Computed values

GGA-PBEsol predicts that B$_{3}$AlP$_{4}$ (Amm2, No. 38) has a transverse elastic wave velocity in the polycrystal of 5.959 km s⁻¹ and a Debye temperature Θ$_{D}$ from the average sound velocity of 818.2 K.

r²SCAN gives CaSnN2 (Pmmn) a transverse elastic wave velocity in the polycrystal of 3.189 km s⁻¹ and a Debye temperature Θ$_{D}$ from the average sound velocity of 426.4 K.